Simulation summary

| Compound | Symmetry | Case | Theory | Remark | Result |
|---|---|---|---|---|---|
| Sr₄Ga₂O₇ | P2₁/c, #14 | - | r²SCAN | - | theoretical VBM–CBM gap 3.82 eV |
| LaCuGe₂ | Cmcm, #63 | (111) face | r²SCAN | - | WF 3.47 eV |
| CuMg2InS4 | I-42m | - | Boltzmann equation in r²SCAN+rVV10 | - | relative coherence contribution to the lattice thermal conductivity at room temperature (BTE, r2SCAN) 1.90 %; ratio of κL in the most conductive direction to that in the least conductive at room temperature (Boltzmann transport, r²SCAN) 1.32; smallest principal value of the lattice thermal conductivity tensor at room temperature from the Boltzmann transport equation with r²SCAN 7.05 W m⁻¹ K⁻¹; r2SCAN Boltzmann-equation mean phonon linewidth relative to frequency at room temperature 2.15 %; direction-averaged lattice contribution to the thermal conductivity at room temperature from Boltzmann transport theory at the r2SCAN level 8.57 W m⁻¹ K⁻¹; mean phonon thermal conductivity κph at room temperature and 20 nm grain size calculated using r2SCAN with van der Waals corrections 2.32 W m⁻¹ K⁻¹ |
| Ti₂ZnIn | P4/mmm, #123 | (001) face | GGA-PBEsol | - | E_surf 1.96 J/m² |
| Sn5Se6 | R-3m | - | optB86b-vdW | - | formation energy per atom -0.42 eV per atom |
| ScZrRu₂ | Fm-3m, #225 | - | r²SCAN | - | theoretical VBM–CBM gap 0.00 eV |
| Ga₃AlP₄ | I-42m, #121 | - | r²SCAN+rVV10 | - | frequency of the softest optical mode at the Brillouin-zone center 113 cm-1; wavenumber of the highest vibrational mode at the Brillouin zone center with TO–LO splitting 467 cm-1 |
| Cu₂TiSe₃ | C2/m, #12 | - | r²SCAN+rVV10 | - | cell volume per atom 19.1 Å^3/atom |
| Zn₂NiSeO₆ | C2/c, #15 | - | r²SCAN+U | the magnetic order is undecided | max. atomic moment 1.68 μB; magnetisation μ0M 0.22 T; E(lowest non-FM order) − E(FM) 0.0 meV per magnetic atom |
| W₂AlB₂ | Cmmm, #65 | (010) face | r²SCAN | - | WF 4.13 eV |
| trirutile Bi₂MgO₆ | - | - | r²SCAN | - | total magnetic moment per atom 0.00 μ_B/atom |
| pyrite-type ZnSe2 | Pa-3 | - | r²SCAN, from the elastic constants | - | polycrystalline P-wave velocity VP 4.25 km/s; vt (polycrystal) 2.26 km/s; Debye temperature (TD) derived from the elastic tensor 270 K |